Calculated properties

1. dissociation of adsorbed CO into adsorbed C and O atoms on Mo(321) with 9.0 preadsorbed CO per nm², slab cell with a surface area of 1.11 nm²: harmonic transition-state theory on RPBE//rev-vdW-DF2 (remark: the layer has a lower arrangement that the search missed; the surface itself rearranges; counts from the reactant's rearranged layer; the search may have missed a lower arrangement of the layer; any barrier to entering the layer is left out; no saddle was found on the path) log₁₀ of the reaction probability per gas-surface collision at 300 °C, without blocking by the layer 0.0
2. the reaction HCOOH* → COOH* + H* on Ir(211) precovered with 1.8 CH2CHCH2 per nm², 1.09 nm² cell: harmonic transition-state theory on RPBE//rev-vdW-DF2 (remark: any barrier to entering the layer is left out) log₁₀ of the reaction probability per gas-surface collision at 300 °C, without blocking by the layer -3.8